Computed values

According to DFT-PBE, Mg<sub>2</sub>Sc<sub>2</sub>AlGaO<sub>8</sub> in No. 6 (remark: doubtful: it includes the strain energy of another functional's geometry) has an energy of mixing ΔE<sub>mix</sub> (reference states: MgScGaO<sub>4</sub> and MgScAlO<sub>4</sub>, both in space group R3m) of -1.149 meV per atom.